Computed values

r²SCAN run on amorphous phase of In-Ga-Zn-O with 2:3:1 cation stoichiometry, In atom (bonded to 5 O; 2.50 Å from the defect) at an O vacancy with one H 6.0 Å away (charge -1; as H on metal; the missing O was bonded to 1 In and 2 Ga; the metals nearest to the vacant site are In at 2.0 Å, Zn at 2.3 Å, Ga at 2.5 Å, Ga at 3.0 Å and In at 3.1 Å) (remark: not checked against measurements; a learned potential made the glass; it may ionize in a larger cell; metals trap two of the electrons, and in HSE06 such forms are almost never as stable as charge +1; without the cell's charged background, about 0.2 eV higher per unit of positive charge; with the core hole its sign may differ) finished: In 1s BE shift (initial state only) vs. mean In BE of the defect-free film = 0.42 eV, In 1s binding energy shift in the initial-state approximation, relative to the same atom without the defect = 0.11 eV
r2SCAN+rVV10 on rescaled r2SCAN geometries run on cubic CoSi2 (Fm-3m), migration of the H interstitial (remark: not checked against measurements) finished: classical energy barrier to three-dimensional migration (no ZPE) = 0.19 eV, 3D diffusion barrier with r2SCAN zero-point correction = 0.15 eV